Calculations on gaseous BH(AsH3) (name: (arsine)hydridoboron) with ωB97M-V without VV10//ωB97X-D3(BJ) (remark: not checked against measurements; a ground state's spin is unsure; a species has a lower, rearranged form) yield a static electronic polarizability (αxx + αyy + αzz)/3 of 8.86 Å^3.

With LAK on r2SCAN geometries, we obtain for an H atom (of a hydroxyl; nearest O at 0.995 and 1.69 Å; its O has Ga at 1.96 Å (which has 5 O), In at 2.15 Å (6 O)) at interstitial H (charge +1; as a hydroxyl; nearest metals Ga at 2.4 Å, Ga at 2.5 Å, In at 2.5 Å, Ga at 2.8 Å and Ga at 2.9 Å) in a-In-Ga-O (cation ratio In:Ga = 1:5) (remark: such values missed their lab check, which had only other elements; a learned potential made the glass) a ²H C_Q of 0.198 MHz and an asymmetry ηQ of the quadrupole coupling tensor of 0.12.

With DFT-r2SCAN, we obtain for an In atom (bonded to 5 O and 1 H; to 6 O without the defect; 1.80 Å from the defect) at an O vacancy holding two H (charge 0; as two H on metals; the missing O was bonded to 3 In and 1 Zn; nearest metals In at 2.1 Å, Zn at 2.1 Å, In at 2.2 Å, In at 2.6 Å and Zn at 2.9 Å) in amorphous In-Zn oxide (In:Zn = 1:3) (remark: not checked against measurements; a learned potential made the glass; with the core hole its sign may differ) an initial-state chemical shift of the In 1s binding energy from its mean in the defect-free film of -0.02 eV and an In 1s binding energy shift in the initial-state approximation, relative to the same atom without the defect of 0.10 eV.

With HSE06 (relaxed in HSE06), we obtain for oxygen interstitial defect in amorphous In-Ga-Zn oxide of metal composition In:Ga:Zn = 10:1:1 (remark: a learned potential made the glass; not checked against measurements, and a related check on crystals missed) a site-to-site standard deviation of the 0/-2 thermodynamic transition level of 0.17 eV, a site-to-site standard deviation of the 0/-1 thermodynamic transition level of 0.37 eV, a site-to-site standard deviation of the -1/-2 thermodynamic transition level of 0.19 eV, an RMS deviation of E(0/-2) − EV from its site average of 0.15 eV, an RMS deviation of E(0/-1) − EV from its site average of 0.33 eV and an RMS deviation of E(-1/-2) − EV from its site average of 0.22 eV.